{"compound": "Ga3AlP4", "space_group": "P-43m", "system": "Sr on Al's site, an ordered alloy", "method": "r²SCAN", "remark": "this charge state isn't settled", "Bader charge on Sr for defect charge state q = +1 [e]": 1.44}
{"compound": "zincblende CdS", "space_group": "#216", "system": "Sr_Cd defect", "method": "r²SCAN", "Bader charge on Sr for defect charge state q = 0 [e]": 1.52}